DFT results

Ti2Ga4Te in P4/nmm by r2SCAN+rVV10 -> magnetic moment 0.0 μB/atom